First-principles data

At the DFT (PBE) level, YScTa₂O₈ (C2) (biaxially strained by +1.5% in the (001) plane) shows a first-shell O bond distance (max.) of 1.971 Å and a lattice strain Δd/d0 of the (001) planes of -1.339 %. At the DFT (PBEsol) level, BaSiO3 (Amm2) (+2% biaxial strain in the (001) plane) shows a first-shell O bond distance (max.) of 1.782 Å and a lattice strain Δd/d0 of the (001) planes of -1.214 %. According to DFT (PBE), LiV₂O₄ (P2₁/m) (-3% uniaxial deformation along [001]) has a first-shell O bond distance (max.) of 2.134 Å. At the DFT (PBE) level, AgCuO₄ (Imma) (+2% uniaxial deformation along [010]) shows a first-shell O bond distance (max.) of 2.080 Å and an average lateral strain of -0.419 %. According to DFT (r2SCAN), BaCaTi₂O₆ (Pmm2) (+4.5% uniaxial deformation along [010]) has a first-shell O bond distance (max.) of 2.118 Å and an average lateral strain of -1.420 %. At the DFT (PBE) level, ordered Mg₀.₂Zn₀.₈O (Cm) (biaxially strained by +2% in the (100) plane) shows a first-shell O bond distance (max.) of 2.025 Å and a lattice strain Δd/d0 of the (100) planes of -2.068 %. At the DFT (PBEsol) level, Ba₃HfZr₂O₉ (Cmmm) (biaxially strained by +3% in the (001) plane) shows a first-shell O bond distance (max.) of 2.166 Å and a lattice strain Δd/d0 of the (001) planes of -1.380 %. According to DFT (PBEsol), monoclinic HfO2 (P21/c) (+1.2% biaxial strain in the (001) plane) has a first-shell O bond distance (max.) of 2.238 Å and a lattice strain Δd/d0 of the (001) planes of -1.062 %. At the DFT (PBEsol) level, Ta₂O₅ (Pmmn) (biaxially strained by -0.5% in the (100) plane) shows a first-shell O bond distance (max.) of 2.186 Å and a lattice strain Δd/d0 of the (100) planes of 0.365 %. According to DFT (PBE), Na₂SeO₄ (Fddd) (+2.4% uniaxial deformation along [001]) has a first-shell O bond distance (max.) of 1.677 Å and an average lateral strain of -0.538 %. According to DFT (PBE), ordered Ge₀.₅Si₀.₅O₂ (Cmmm) (biaxially strained by -1% in the (100) plane) has a first-shell O bond distance (max.) of 1.932 Å and a lattice strain Δd/d0 of the (100) planes of 0.359 %. According to DFT (PBE), GeSiN₂O (Cc) (biaxially strained by +1.5% in the (001) plane) has a first-shell O bond distance (max.) of 1.790 Å and a lattice strain Δd/d0 of the (001) planes of -0.365 %. At the DFT (PBEsol) level, ordered W₀.₇₅Mo₀.₂₅O₃ (Pmm2) (biaxially strained by +1.5% in the (100) plane) shows a first-shell O bond distance (max.) of 1.906 Å and a lattice strain Δd/d0 of the (100) planes of -1.217 %. At the DFT (PBEsol) level, Ti₂S₃O (Amm2) (+0.8% uniaxial deformation along [010]) shows a first-shell O bond distance (max.) of 2.038 Å and an average lateral strain of -0.105 %. According to DFT (PBE), VO₂(B) (C2/m) (biaxially strained by -0.8% in the (001) plane) has a first-shell O bond distance (max.) of 2.099 Å and a lattice strain Δd/d0 of the (001) planes of 0.854 %. According to DFT (PBEsol), GeSi₂O₆ (C222) (biaxially strained by +2% in the (100) plane) has a first-shell O bond distance (max.) of 1.739 Å and a lattice strain Δd/d0 of the (100) planes of -1.947 %. According to DFT (PBEsol), ordered Ta₀.₂₅Nb₀.₇₅O₂ (Cmmm) (biaxially strained by +1% in the (001) plane) has a first-shell O bond distance (max.) of 2.087 Å and a lattice strain Δd/d0 of the (001) planes of -0.991 %. According to DFT (PBE), PbPdO₂ (Imma) (+0.75% uniaxial deformation along [001]) has a first-shell O bond distance (max.) of 2.061 Å and an average lateral strain of -0.240 %. At the DFT (r2SCAN) level, TiTa₂NbO₈ (Immm) shows a first-shell O bond distance (max.) of 2.059 Å. According to DFT (r2SCAN), TiGeSi2O8 (Immm) (+2% biaxial strain in the (100) plane) has a first-shell O bond distance (max.) of 2.008 Å and a lattice strain Δd/d0 of the (100) planes of -1.146 %. According to PBE+D3(BJ), NaH₄N₃C₃O₄ (P-1) (+1% uniaxial deformation along [001]) has a first-shell O bond distance (max.) of 1.260 Å and an average lateral strain of -0.326 %. At the DFT (PBEsol) level, Ta₂NbWO₈ (Imm2) (biaxially strained by -0.8% in the (001) plane) shows a first-shell O bond distance (max.) of 2.147 Å and a lattice strain Δd/d0 of the (001) planes of 1.026 %. According to DFT (PBEsol), CrPtO2 (C2/m) (-1% biaxial strain in the (010) plane) has a first-shell O bond distance (max.) of 1.986 Å and a lattice strain Δd/d0 of the (010) planes of 1.029 %. At the PBE+D3(BJ) level, Nb₂O₅ (P2₁/m) (+2.4% uniaxial deformation along [100]) shows a first-shell O bond distance (max.) of 2.195 Å and an average lateral strain of -0.797 %.